| Crystal | Case | Method | Remark | per-cell infrared absorption intensity summed over x and y in the surface plane [km/mol] |
|---|---|---|---|---|
| α-cristobalite SiO2(101) with 4.9 single silanols per nm² | band of the antisymmetric deformation of CH3 bonded to Si (6 modes per cell) at the reacting site before the step O-SiMe3* + ZrCp(NMe2)3 → O-Zr(C5H5)(NMe2)2* + SiMe3(NMe2) (earlier: SiMe3(NMe2) binds at O-H and loses NMe2 as HNMe2), 1.6 nm² cell | PBEsol | not checked against measurements; rough, from few k-points | 6.0 |